Hf3S4Se2, Zr-for-Hf substitution (Zr_Hf) (next to 5 S and 1 Se) in a sheet, sublattice concentration 1/9
functional: PW91
ionization energy: 5.94 eV

InRbS2 in I4/mcm, no. 140, neutral In self-interstitial (In_i), 32-atom supercell
functional: r2SCAN+D3(BJ)
computed maximum bandgap in the neighbourhood of the Fermi energy: 1.459 eV
computed HOMO-LUMO gap: 0.000 eV

Nb2ScLaO8 in I-4, no. 82
functional: PBE
remark: doubtful
conduction-band effective mass: 2.00 m0

orthorhombic ZnGeN2 in Pna21, (100) surface, 5.5 Å film
functional: PET-OMAD-S (machine-learned potential)
surface energy σ: 1.55 J/m^2

NbTaAg2O6 in C2, no. 5
functional: PBE
average volume per atom: 16.7 Å³ per atom

Li18Si3Ge5 in P3m1, no. 156
functional: r2SCAN
remark: doubtful: it includes the strain energy of another functional's geometry
formation energy from the elements: -0.33 eV per atom

In2Ca in P63/mmc, no. 194, La-for-Ca substitution (La_Ca), sublattice concentration 1/12
functional: SCAN
remark: doubtful: it includes the strain energy of another functional's geometry
substitution energy E_sub: -0.09 eV

CuI in P4/nmm, sheet, 5 layers
functional: GLLB-SC
hole effective mass (harmonic mean over directions): 0.456 m0